Crystal; Symmetry; Method; E_form [eV atom⁻¹]
DyNi4B4; P42/n; DFT-PBE; -0.42